Simulation summary

Task: estimate the SevenNet-0 (machine-learned potential) result for dolomite-type BaB2TiO6 (R-3) (+3% uniaxial strain along [0001], other dimensions held).
Answer: E(ε) − E(0) 2.907 meV/atom and σ (uniaxial, tension positive) 2.441 GPa